Calculated properties

K2TaSbO6 (P23) / r2SCAN / average volume per atom: 15 Å3/atom
Cd4SnGe2SiAs8 (P2) / r²SCAN+rVV10 / average volume per atom: 25 Å3/atom
rhombohedral Ta3B (R-3c) / r2SCAN / average volume per atom: 16 Å3/atom
Ag4Hf3S8 (P213) / r2SCAN / average volume per atom: 22 Å3/atom
LaPb3O (P4/nmm) / r2SCAN / average volume per atom: 27 Å3/atom
Ta4WSb3As (Cm) / r²SCAN+rVV10 / average volume per atom: 20 Å3/atom
orthorhombic HfZnN2 (Pmc2_1) / PBEsol / average volume per atom: 13 Å3/atom
CaIn2O4 (Fd-3m) / r2SCAN / average volume per atom: 14 Å3/atom